Mg-Sn co-doped h-BN-like AlN (8.33% Mg, 8.33% Sn of cation sites), constrained to be planar, unstressed, disorder represented by a single Al40Mg4Sn4N48 quasirandom cell / HSE06 on r2SCAN+rVV10 geometries (remark: not checked against measurements) / energy difference from the wurtzite phase, E − E_wurtzite 216.3 meV per formula unit
unsupported 6-cation-layer (100) slab cleaved from ferroelectric o-ZrO2 (Pca21), c-axis polarization, 2 NH3 added to each side of the slab, in-plane cell area 26 Å² / LDA on r2SCAN+rVV10 geometries (remark: not checked against measurements; the bare film is only metastable) / E_ads per NH3 on the clean slab (negative if exothermic) -1.230 eV
a shorted capacitor of wurtzite Al0.67Sc0.33N (0001) on Pt(111) and under W(110), 8 cation planes thick, ordered alloy with zigzag chains of the rarer cation, fcc Pt and bcc W strained to fit the film, abrupt single-domain model / RPBE on r2SCAN+rVV10 geometries (remark: not checked against measurements; an electrode reconstructed; such voltages were far off in lab checks, mostly with the wrong sign) / V_built-in (top-electrode minus bottom-electrode electron barrier, zero electric displacement) -0.69 V
gaseous GeCl2(OMe2), name: dichloro(dimethyl ether)germanium / G0W0@ωB97X-D3(BJ)//ωB97X-D3(BJ) / binding energy of the occupied level numbered 13 from the HOMO, degenerate sets counted once 17.6 eV / binding energy of the occupied level numbered 14 from the HOMO, degenerate sets counted once 18.2 eV
the aqueous cleavage of the Si-Ge bond of Si(OH)2-Ge on an edge of a ten-atom cage cut from silicon and capped with H, as on a (100) face, with Si elsewhere (a cluster model of SiGe) by HF, 3 further explicit waters, etchant at 1 mol/L, associative path / r2SCAN-D4/SMD//B3LYP-D4 (remark: this method missed its lab check; ωB97M-V's barriers for Ge and SiGe are far above those from measured etch rates) / largest free energy barrier at 25 °C measured from the reactants or any preceding minimum 47.5 kJ mol⁻¹ / log10 of the Eyring rate constant per bond (s⁻¹) at 25 °C and 1 M etchant 4.5
hydroxylated rutile SnO2(110) (4.7 terminal OH nm⁻², 4.7 bridging OH nm⁻²), reaction O-H* + Sn(NEtMe)4 → O-Sn(NEtMe)3* + HNEtMe (first ligand exchange), in-plane supercell area 1.29 nm² / RPBE//r2SCAN+rVV10 (remark: r2SCAN+rVV10 missed its lab check on barriers; a barrierless path may exist; a lower path may exist; other bonds change too; sensitive to the slab's thickness) / maximum uphill energy along the full pathway through desorption, from any state to any later one 0.82 eV
Nb3B4 (Immm) / TASK (remark: not checked against measurements) / total Fermi surface area, summed over both spins 28.9 Å⁻² / mean Fermi velocity vF 7.70 ×10⁵ m/s / density of states at the Fermi level 0.260 states/(eV atom)
gallium arsenide, O interstitial, charge -2, Td symmetry, local vibrational mode: the only one, 3-fold degenerate / PBEsol at r2SCAN's lattice / ω_harm (64-site cell, 1 k-point) 387 cm-1